First-principles data

According to TASK, Al4B3P7 (Imm2) (at the lattice parameters of Al4B3As7) (remark: doubtful) has an effective mass of electrons of 0.34 m_0.